DFT results

Task: estimate the DD-PBE0 on HSE06 geometries result for Ag_Zn-V_Zn in wurtzite zinc(II) oxide (space group P63mc) (charge +1, spin 1, about C1 symmetry, nucleus: O with 3 Zn at 2.02 to 2.03 Å, 3.65 Å from the atom with the most spin) (remark: the ground state is unsure).
Answer: isotropic part of the ¹⁷O hyperfine tensor -24.5 MHz, ¹⁷O dipolar hyperfine coupling T (A∥ = a_iso + 2T) -60.9 MHz, ¹⁷O quadrupolar coupling constant CQ -12.8 MHz and site spin magnetisation (Voronoi-cell integration) 0.829 electrons